DFT results

| compound | symmetry | system | theory | remark | computed band gap E<sub>g</sub> [eV] |
|---|---|---|---|---|---|
| MgMn<sub>2</sub>Hg<sub>2</sub>Te<sub>5</sub> | #8 | ferromagnetic order | PBEsol | doubtful: the gap is so narrow that the bands may be crossed or inverted | 0.11 |
| Li<sub>2</sub>Ba<sub>2</sub>SbBi | #187 | - | HSE06 | - | 1.20 |
| Ag<sub>2</sub>C<sub>2</sub>N<sub>2</sub>SeS | #6 | - | PBEsol+D3(BJ) | - | 1.91 |
| PbC2O4 | C2/c | -0.8% biaxial strain in the (010) plane | HSE06 | - | 4.19 |
| Ba3Mg4Zn2Sb6 | P31m | -2.4% uniaxial strain along [11-20], other dimensions held | M06-SX | - | 0.95 |
| ordered BiSe<sub>1.75</sub>S<sub>0.25</sub> | #8 | -2.4% [010] uniaxial strain, lateral dimensions fixed | rev-vdW-DF2 | - | 0.54 |
| LaGaOSe<sub>2</sub> | #129 | - | HSE06 | - | 1.80 |
| Hg<sub>2</sub>SnS<sub>2</sub>Te | #139 | - | EV93 | - | 0.00 |
| Ga<sub>3</sub>B<sub>5</sub>N<sub>6</sub>Sb<sub>2</sub> | #6 | - | HSE06 | doubtful: the cells may differ in a second way, such as a distortion that only some of them made, so their differences needn't come from the stated change | 0.27 |
| half-Heusler VCoSb | - | parallel spin alignment | HSE06 | - | 0.00 |
| Nb<sub>4</sub>SiC<sub>2</sub>P | #187 | - | LDA | - | 0.00 |
| ScSbSe<sub>3</sub> | #11 | (001) plane strained biaxially by +0.8% | LAK | - | 0.93 |
| Ta2Sn3S6Se4 | P3m1 | at 0.5 GPa | HSE06 | - | 0.00 |
| MgVF<sub>6</sub> | #123 | P4/mmm configuration, 33% heteroatomic pairs | r2SCAN | - | 0.00 |
| In<sub>3</sub>BSb<sub>4</sub> | #166 | under 6 GPa pressure | r2SCAN | doubtful: it relaxed to a cell whose proportions differ from the given one's by over 8% | 0.00 |
| Ag2CdZn3Ga2S8 | P1 | +1.5% uniaxial strain along [010] | HSE06 | - | 2.69 |